PBEsol run on Ni6SnTeSe (I4mm, #107) finished: formation energy = -0.25 eV/atom
PBEsol run on FePtNi2 (I-4m2, #119), Mo_Fe, 12.5% Mo-doped finished: lattice constant a = 3.635 Å, lattice constant c = 7.272 Å, mean distance from the doped site to its 12 nearest neighbours = 2.582 Å, change in volume per atom = 0.800 %
LDA run on LaYSc6 (P-6m2, #187), Zr_Sc (site 2 of 2), 8.33% Zr-doped finished: density of states within about 0.4 eV of the Fermi level = 1.708 states/eV per atom
PBEsol run on AuAgIn (I4mm, #107), (110)-oriented surface, film thickness 6.7 Å finished: surface energy = 0.73 J/m2
MS1 run on NiAuTe4 (P2/m, #10), As_Au, 1 of 4 replaced (remark: doubtful: it includes the strain energy of another functional's geometry) finished: substitution energy = 0.41 eV
HISS run on Y2GaSi2 (Immm, #71), (100)-oriented surface, film thickness 4.0 Å finished: computed band gap = 0.00 eV
r²SCAN run on Ta2W (Cmcm, #63) finished: formation energy = -0.07 eV/atom
HSE06 run on double perovskite Ba2LuSbO6, neutral He_i, 40-atom simulation cell finished: computed widest gap near the Fermi level = 5.336 eV, computed gap between filled and empty levels = 5.336 eV